Simulation summary

An O atom (neighbours Ga at 1.83 Å (which has 4 O), Ga at 1.90 Å (3 O), Zn at 1.99 Å (4 O); 3.01 Å from the defect) at an O vacancy (charge 0; the missing O was bonded to 2 Ga and 1 Zn; nearest metals Ga at 1.6 Å, Ga at 1.8 Å, Zn at 2.5 Å, Ga at 3.0 Å and Ga at 3.3 Å) in amorphous Ga-Zn oxide (Ga:Zn = 5:1) was studied in r2SCAN with half a core hole (remark: such values missed their lab check; a learned potential made the glass), where its O K-edge XANES onset shift (same atom, with defect minus without) equals -0.68 eV and its shift of the intensity-weighted mean energy of the O K-edge absorption vs. the same atom with the defect absent equals -0.05 eV. An O atom (neighbours Ga at 1.88 Å (which has 4 O), In at 2.18 Å (5 O), In at 2.25 Å (4 O), In at 2.34 Å (5 O); 2.6 Å from the defect) at an O vacancy (charge 0; the missing O was bonded to 3 In; nearest metals In at 1.9 Å, In at 2.0 Å, In at 2.6 Å, Ga at 2.7 Å and Ga at 3.2 Å) in a-In–Ga–Zn–O with cation ratio In:Ga:Zn = 2:1:3 was studied in r2SCAN with a full core hole (remark: such values missed their lab check; a learned potential made the glass), where its O K-edge XANES onset shift (same atom, with defect minus without) equals -0.28 eV and its shift of the intensity-weighted mean energy of the O K-edge absorption vs. the same atom with the defect absent equals -0.11 eV. An O atom (neighbours Zn at 1.94 Å (which has 4 O), Zn at 2.03 Å (4 O), Zn at 2.11 Å (4 O), In at 2.13 Å (6 O); 3.46 Å from the defect) at an O vacancy (charge +2; the missing O was bonded to 2 In and 2 Zn; nearest metals Zn at 2.1 Å, In at 2.2 Å, In at 2.3 Å, Zn at 2.5 Å and Ga at 2.7 Å) in amorphous InGaZnO4 (cooled at 3 K/ps) was studied in r2SCAN with half a core hole (remark: such values missed their lab check; a learned potential made the glass; includes a lasting rearrangement of the glass), where its O K-edge XANES onset shift (same atom, with defect minus without) equals 0.39 eV and its shift of the intensity-weighted mean energy of the O K-edge absorption vs. the same atom with the defect absent equals -0.10 eV. An O atom (neighbours Ga at 1.86 Å (which has 4 O), Ga at 1.91 Å (4 O), In at 2.10 Å (5 O); 1.48 Å from the defect) at an O vacancy (charge +2; the missing O was bonded to 1 In and 2 Ga; nearest metals Ga at 1.9 Å, In at 2.0 Å, Ga at 2.2 Å, In at 2.9 Å and Ga at 3.6 Å) in a-In–Ga–Zn–O with cation ratio In:Ga:Zn = 2:3:1 was studied in LAK with a full core hole on r2SCAN geometries (remark: such values missed their lab check; a learned potential made the glass; includes a lasting rearrangement of the glass), where its O K-edge XANES onset shift (same atom, with defect minus without) equals 0.56 eV and its shift of the intensity-weighted mean energy of the O K-edge absorption vs. the same atom with the defect absent equals 0.25 eV.